First-principles data

Crystal	Symmetry	lab value	Theory	Result
Th2ONTe2	Immm, No. 71	-	HSE06	calculated E_g 0.6 eV
CsNaSe	P4/nmm	-	PBE	formation energy per atom -1.1 eV/atom
Lu5Se4	R-3m, No. 166	-	r2SCAN	volume per atom 23 A^3/atom
BaBeSiO4	P63	-	r2SCAN	net magnetic moment μ 0.0 Bohr magnetons per atom
D019 Mn3Ga	P63/mmc	saturation moment per atom = 0.015 μB (Ni3Sn type (D0_19), 0 K, from saturation magnetization)	r2SCAN	net magnetic moment μ 1.0 Bohr magnetons per atom
CaGeSi3	R3m, No. 160	-	r2SCAN	formation energy per atom -0.3 eV/atom
Rb2TaNF4	P4mm	-	r2SCAN+rVV10	formation energy per atom -2.8 eV/atom
Ag3BiI6	C2, No. 5	-	r2SCAN+rVV10	mass density 6.03 g/cc; signed distance to the hull of all other phases (positive above) 15 meV per atom; cohesive energy 2.43 eV/atom